We ran r2SCAN on a dilute Cu solute in Ta2W5 [R-3m] and found that its Cu solution enthalpy is 1.67 eV, its ΔH_sol(Cu) at saturation is 1.67 eV, its V(cell with one Cu solute) − V(pristine cell) is -2.3 Å^3 and its ΔH_sol(saturation) − ΔH_sol(elemental reference) is 0.00 eV.
We ran r2SCAN on a single copper impurity atom in Ta2CoSi2 [C2/m] and found that its Cu solution enthalpy is -0.02 eV, its ΔH_sol(Cu) at saturation is 0.17 eV, its V(cell with one Cu solute) − V(pristine cell) is 1.5 Å^3 and its ΔH_sol(saturation) − ΔH_sol(elemental reference) is 0.19 eV.
When a single copper impurity atom in Ti3SiN [Cmcm] is calculated with r2SCAN, the Cu solution enthalpy is -0.19 eV, the ΔH_sol(Cu) at saturation is 0.05 eV, the V(cell with one Cu solute) − V(pristine cell) is 0.8 Å^3 and the ΔH_sol(saturation) − ΔH_sol(elemental reference) is 0.25 eV.
We ran r2SCAN on a dilute Cu solute in HfZr3C4 [Pm-3m] and found that its Cu solution enthalpy is 2.24 eV, its ΔH_sol(Cu) at saturation is 2.27 eV, its V(cell with one Cu solute) − V(pristine cell) is 10.1 Å^3 and its ΔH_sol(saturation) − ΔH_sol(elemental reference) is 0.03 eV.